Computed values

HSE06 hybrid DFT predicts that Nb1 Pd1 [P4/mmm] has a density of states within about 0.2 eV of the Fermi level of 0.582 states/eV per atom and a mean Fermi velocity of 7.411 10⁵ m/s. SCAN+rVV10 predicts that Ag7 Cd1 [Fm-3m] has a density of states within about 0.2 eV of the Fermi level of 0.272 states/eV per atom. DFT (PBEsol) predicts that Ge4 V1 W1 [C2/m] (-2.4% biaxial strain in the (100) plane) has a density of states within about 0.2 eV of the Fermi level of 0.361 states/eV per atom, an energy relative to the unstrained cell of 20.96 meV/atom and a mean in-plane stress, positive in tension of -9.812 GPa. HSE06 hybrid DFT predicts that Al5 Au1 Mo1 Ta1 [Pmm2] has a density of states within about 0.2 eV of the Fermi level of 0.231 states/eV per atom. TM gives Pd7 W1 [I4/mmm] (at 4.5 GPa) a density of states within about 0.2 eV of the Fermi level of 0.728 states/eV per atom. rMGGAC predicts that S1 Te5 Zr4 [C2/m] (remark: doubtful) has a density of states within about 0.2 eV of the Fermi level of 0.335 states/eV per atom. r2SCAN meta-GGA predicts that Co3 Ge1 Hf3 Si2 [P-6] (on the lattice of Ti3Co3GeSi2) has a density of states within about 0.2 eV of the Fermi level of 0.550 states/eV per atom. PBEsol+SOC predicts that Co3 Fe2 Ge1 [C2/m] has a density of states within about 0.2 eV of the Fermi level of 0.966 states/eV per atom, a largest spin moment on one atom of 2.445 μB and a largest orbital moment on one atom, in size of 0.064 μB. r2SCAN meta-GGA predicts that Ti2Cu2Co2ZnAl [P-4m2] (on the lattice of Ti2Ir2Co2ZnAl) has a density of states within about 0.2 eV of the Fermi level of 0.909 states/eV per atom, a shear modulus (Hill average) of 54.09 GPa, a Young's modulus (Hill average) of 142.8 GPa, an elastic constant C11 of 225.9 GPa, an elastic constant C12 of 56.27 GPa and an elastic constant C13 of 113.7 GPa. HSE06 hybrid DFT predicts that Ba2 Ni1 Pt1 S6 [Fm-3m] has a density of states within about 0.2 eV of the Fermi level of 0.665 states/eV per atom. DFT (PBEsol) predicts that Sc1 Ti1 Zr6 [P-6m2] has a density of states within about 0.2 eV of the Fermi level of 0.811 states/eV per atom. DFT (PBEsol) gives Hf3Ti2In3 [Immm] (+2.4% shear strain between [001] and [100]) a density of states within about 0.2 eV of the Fermi level of 0.811 states/eV per atom, an energy relative to the unstrained cell of 2.708 meV/atom and a shear stress of 1.819 GPa. HSE06 hybrid DFT gives Hf5Mn4Cu [P4/mmm] (+2.4% uniaxial strain along [110], other dimensions held) a density of states within about 0.2 eV of the Fermi level of 0.565 states/eV per atom, a spin polarisation near the Fermi level of -39.00 % and a largest spin moment on one atom of 3.489 μB. r2SCAN meta-GGA gives Co4Ni3Ga [I4/mmm] (-0.5% biaxial strain in the (001) plane) a density of states within about 0.2 eV of the Fermi level of 0.800 states/eV per atom, a spin polarisation near the Fermi level of -63.74 % and a largest spin moment on one atom of 1.838 μB. r2SCAN meta-GGA predicts that Ag1 Cd1 Y2 [P4/mmm] has a density of states within about 0.2 eV of the Fermi level of 0.698 states/eV per atom and a mean Fermi velocity of 4.048 10⁵ m/s. DFT-LDA gives Cd1 Cu2 Se1 Sn1 Te3 [Cm] (-3% uniaxial strain along [100], other dimensions held) a density of states within about 0.2 eV of the Fermi level of 0.056 states/eV per atom. LAK predicts that Sn6Si3C [I-4m2] (at 4 GPa) has a density of states within about 0.2 eV of the Fermi level of 0.185 states/eV per atom. revTPSS predicts that ScGa2Al2 [I4/mmm] has a density of states within about 0.2 eV of the Fermi level of 0.457 states/eV per atom. r²SCAN+SOC predicts that C15 ZrFe2 [Fd-3m] (on the lattice of NpFe2) has a density of states within about 0.2 eV of the Fermi level of 0.510 states/eV per atom, a largest spin moment on one atom of 2.110 μB and a largest orbital moment on one atom, in size of 0.036 μB. Measurements on unstrained ZrFe2 (MgCu2 type, Fd-3m) find an ordered moment of 1.56 μB (for Fe). r2SCAN meta-GGA gives Fe3Sn [P63/mmc] (+1% uniaxial strain along [1-100]) a density of states within about 0.2 eV of the Fermi level of 0.531 states/eV per atom, a spin polarisation near the Fermi level of -30.13 % and a largest spin moment on one atom of 2.618 μB. When unstrained Fe3Sn (D0_19, P63/mmc) is measured, the ordered moment is 2.27 μB (for Fe, 77 K). DFT (PBEsol) predicts that Ru9Rh [P-6m2] has a density of states within about 0.2 eV of the Fermi level of 0.841 states/eV per atom. optB88-vdW predicts that cubic perovskite SrNbO3 [Pm-3m] (+2% biaxial strain in the (001) plane) has a density of states within about 0.2 eV of the Fermi level of 0.257 states/eV per atom. DFT (PBEsol) predicts that NiAs-type SnAu has a density of states within about 0.2 eV of the Fermi level of 0.321 states/eV per atom, a mean Fermi velocity of 11.43 10⁵ m/s, a shear modulus (Hill average) of 23.34 GPa, a Young's modulus (Hill average) of 64.48 GPa, an elastic constant C11 of 110.8 GPa and an elastic constant C12 of 83.17 GPa. In experiments on it, the Young's modulus is 71 GPa (δ, bulk specimen, resonance). DFT (PBEsol) predicts that TiIr [P4/mmm] (+1.8% shear strain between [001] and [100]) has a density of states within about 0.2 eV of the Fermi level of 0.975 states/eV per atom, a mean Fermi velocity of 4.325 10⁵ m/s, an energy relative to the unstrained cell of 1.173 meV/atom and a shear stress of 1.434 GPa. HISS gives Au2 Co2 Hf1 Zn2 Zr1 [P-4m2] a density of states within about 0.2 eV of the Fermi level of 0.172 states/eV per atom, a spin polarisation near the Fermi level of 58.75 % and a largest spin moment on one atom of 1.926 μB. r²SCAN-L predicts that MgVRh2 [Fm-3m] has a density of states within about 0.2 eV of the Fermi level of 1.059 states/eV per atom, a mean Fermi velocity of 1.853 10⁵ m/s, a spin polarisation near the Fermi level of 75.33 % and a largest spin moment on one atom of 0.762 μB. MS-PBEl predicts that Fe2 Mn1 Pd1 [Fm-3m] (at 10 GPa) (remark: doubtful: the cell isn't fully relaxed) has a density of states within about 0.2 eV of the Fermi level of 0.925 states/eV per atom, a mean Fermi velocity of 2.652 10⁵ m/s, a spin polarisation near the Fermi level of -22.40 % and a largest spin moment on one atom of 2.853 μB. r²SCAN+SOC predicts that monoclinic Pt3Si (+1.5% biaxial strain in the (001) plane) has a density of states within about 0.2 eV of the Fermi level of 0.191 states/eV per atom. r2SCAN meta-GGA predicts that Mo2 V7 [C2/m] has a density of states within about 0.2 eV of the Fermi level of 1.304 states/eV per atom. HSE06 hybrid DFT gives Hf1 Se1 [P6_3/mmc] a density of states within about 0.2 eV of the Fermi level of 0.221 states/eV per atom and a mean Fermi velocity of 6.585 10⁵ m/s. HSE06 hybrid DFT predicts that Ca5 Mg1 [C2/m] (remark: doubtful: it relaxed to a cell whose proportions differ from the given one's by over 8%) has a density of states within about 0.2 eV of the Fermi level of 0.851 states/eV per atom. HSE06 hybrid DFT predicts that Al3 Co3 Nb1 Ta1 [P4mm] (-1% biaxial strain in the (001) plane) has a density of states within about 0.2 eV of the Fermi level of 0.455 states/eV per atom.